In2BPAs2 (space group #6) by r²SCAN -> power reflection coefficient at 589 nm 38.89 %, n at 589 nm 3.853, Im(ñ) at 589 nm 1.292, n at 193 nm 1.413, Im(ñ) at 193 nm 2.431
pyrite-type SiN2, [001] axis strained uniaxially by -1.2% by GFN1-xTB (tight binding) -> elastic strain energy 2.353 meV atom⁻¹, σ_uniaxial (tensile > 0) -8.270 GPa
Na2ZnBr4 (space group #65), +2% equibiaxial strain in (001), other strain components zero by GLLB-SC -> conduction-band effective mass 0.52 m₀
C3H20N4O10 (space group Fmm2) by DD-RSH-CAM -> computed lowest direct bandgap 9.856 eV
Ba2NiF6 (space group #139) by DFT-LDA (remark: doubtful: the gap is so narrow that the bands may be crossed or inverted) -> computed band gap Eg 0.05 eV
Rb2CuNiCl6 (space group #164), -1% biaxial strain parallel to (0001) by r²SCAN -> lattice parameter a 6.890 Å, lattice parameter c 5.922 Å, density 3.450 g/cm^3, average nearest-neighbour interatomic distance 2.613 Å, shortest center-to-vertex distance in the Cl coordination polyhedron 2.402 Å, d_max from Cl to its first coordination shell 2.424 Å
Sr2IrRhZn4 (space group #38) by GGA-PBEsol -> mean atomic volume 20.7 Å3/atom
MnCo3Al2 (space group P4/mmm) by SevenNet-l3i5 (machine-learned potential) -> C44 102.0 GPa, Poisson's ratio from the Hill-averaged bulk and shear moduli 0.356, polycrystalline longitudinal sound velocity 6.772 km s⁻¹, transverse wave speed cT in a polycrystalline solid 3.203 km s⁻¹, Debye temperature derived from elastic moduli 474.6 K